Simulation summary

1. GdBi2O4Cl (P4/mmm, tetragonal): r²SCAN net magnetic moment μ 0.00 μ_B/atom
2. CaMgCoF6 (P-31c): r²SCAN+U net magnetic moment μ 0.33 μ_B/atom
3. La4Ti9Si4O30 (C2/m, monoclinic): r²SCAN+U net magnetic moment μ 0.09 μ_B/atom
4. AgCrZrSe4 (Imma, orthorhombic): r²SCAN net magnetic moment μ 0.00 μ_B/atom
5. MnInTeO6 (Pc): r²SCAN+U net magnetic moment μ 0.00 μ_B/atom
6. Sr3Fe2O5 (Cmmm): r²SCAN+U net magnetic moment μ 0.00 μ_B/atom
7. MnOSe (Pnma, orthorhombic): r²SCAN+rVV10 net magnetic moment μ 0.00 μ_B/atom
8. EuTaO4 (C2/c): r²SCAN net magnetic moment μ 1.00 μ_B/atom
9. Mn(SO2)2(AsF6)2 (Fdd2): r²SCAN+U net magnetic moment μ 0.00 μ_B/atom
10. ytterbium oxysulfide (P-3m1, trigonal): r²SCAN net magnetic moment μ 0.00 μ_B/atom
11. BaLuCuFeO5 (P4mm, tetragonal): r²SCAN+U net magnetic moment μ 0.00 μ_B/atom
12. chromium(III) fluoride (R-3c, rhombohedral): r²SCAN+U net magnetic moment μ 0.00 μ_B/atom
13. GeV4S8 (I-4m2): r²SCAN net magnetic moment μ 0.00 μ_B/atom
14. SrV10O15 (Cmce, orthorhombic): r²SCAN+U net magnetic moment μ 0.00 μ_B/atom
15. KLiMnO2 (C2/m, monoclinic): r²SCAN+U net magnetic moment μ 0.00 μ_B/atom
16. Ag3(AsF6)F6 (P-1, triclinic): r²SCAN net magnetic moment μ 0.00 μ_B/atom